{"formula": "SrAg2SiSe3S", "sg": "P1", "xc": "r2SCAN and r2SCAN+rVV10", "remark": "signs depend on the cell's orientation", "electro-optic coefficient r11 [pm/V]": -1.93, "electro-optic coefficient r43 [pm/V]": 1.62, "electro-optic coefficient r22 [pm/V]": -1.59, "electro-optic coefficient r32 [pm/V]": 1.53, "electro-optic coefficient r53 [pm/V]": 1.09, "electro-optic coefficient r21 [pm/V]": 0.97}
{"formula": "Sr2GaAlS5", "sg": "No. 36", "xc": "r²SCAN", "remark": "signs depend on the cell's orientation", "electro-optic coefficient r13 [pm/V]": 1.35, "electro-optic coefficient r51 [pm/V]": 0.96, "electro-optic coefficient r42 [pm/V]": -0.89, "electro-optic coefficient r23 [pm/V]": 0.39, "electro-optic coefficient r33 [pm/V]": 0.36}
{"formula": "pharmacolite (CaHAsO4·2H2O)", "xc": "r2SCAN and r2SCAN+rVV10", "remark": "signs depend on the cell's orientation", "electro-optic coefficient r33 [pm/V]": -1.50, "electro-optic coefficient r13 [pm/V]": 0.84, "electro-optic coefficient r51 [pm/V]": 0.76, "electro-optic coefficient r42 [pm/V]": -0.64, "electro-optic coefficient r62 [pm/V]": -0.38, "electro-optic coefficient r31 [pm/V]": 0.30}
{"formula": "Al4Sb3As", "sg": "No. 215", "xc": "r2SCAN and r2SCAN+rVV10", "remark": "signs depend on the cell's orientation", "electro-optic coefficient r41 [pm/V]": 1.47}
{"formula": "Ba3B6O11F2", "sg": "P21", "xc": "r²SCAN", "remark": "signs depend on the cell's orientation", "electro-optic coefficient r22 [pm/V]": -1.34, "electro-optic coefficient r61 [pm/V]": 0.77, "electro-optic coefficient r12 [pm/V]": 0.58, "electro-optic coefficient r32 [pm/V]": 0.51, "electro-optic coefficient r63 [pm/V]": 0.50, "electro-optic coefficient r41 [pm/V]": 0.40}
{"formula": "SiTe", "sg": "No. 8", "xc": "r2SCAN and r2SCAN+rVV10", "remark": "signs depend on the cell's orientation", "electro-optic coefficient r33 [pm/V]": 39.9, "electro-optic coefficient r31 [pm/V]": -24.2, "electro-optic coefficient r53 [pm/V]": -23.9, "electro-optic coefficient r13 [pm/V]": 19.0, "electro-optic coefficient r11 [pm/V]": -15.6, "electro-optic coefficient r51 [pm/V]": 12.8}
{"formula": "BiTeI", "sg": "No. 156", "xc": "r2SCAN and r2SCAN+rVV10", "remark": "signs depend on the cell's orientation", "electro-optic coefficient r51 [pm/V]": 8.83, "electro-optic coefficient r33 [pm/V]": -6.07, "electro-optic coefficient r22 [pm/V]": 5.94, "electro-optic coefficient r13 [pm/V]": 0.56}
{"formula": "CaMg2MoN4", "sg": "No. 31", "xc": "r²SCAN", "remark": "signs depend on the cell's orientation", "electro-optic coefficient r13 [pm/V]": -1.28, "electro-optic coefficient r51 [pm/V]": -1.02, "electro-optic coefficient r33 [pm/V]": 0.69, "electro-optic coefficient r23 [pm/V]": -0.63, "electro-optic coefficient r42 [pm/V]": -0.54}
{"formula": "Zn3InGaO6", "sg": "No. 160", "xc": "r²SCAN", "remark": "signs depend on the cell's orientation", "electro-optic coefficient r33 [pm/V]": 1.28, "electro-optic coefficient r13 [pm/V]": 0.13, "electro-optic coefficient r51 [pm/V]": -0.13, "electro-optic coefficient r22 [pm/V]": -0.12}
{"formula": "SrAsO3", "sg": "No. 1", "xc": "r²SCAN", "remark": "signs depend on the cell's orientation", "electro-optic coefficient r43 [pm/V]": 0.54, "electro-optic coefficient r33 [pm/V]": 0.53, "electro-optic coefficient r22 [pm/V]": 0.51, "electro-optic coefficient r23 [pm/V]": -0.34, "electro-optic coefficient r51 [pm/V]": -0.26, "electro-optic coefficient r31 [pm/V]": 0.26}
{"formula": "Sr3Ta6Si4O26", "sg": "No. 189", "xc": "r²SCAN", "remark": "signs depend on the cell's orientation", "electro-optic coefficient r11 [pm/V]": -0.21}
{"formula": "Cu2ZnSiTe2S2", "sg": "No. 5", "xc": "r²SCAN", "remark": "signs depend on the cell's orientation", "electro-optic coefficient r12 [pm/V]": -0.50, "electro-optic coefficient r61 [pm/V]": -0.04}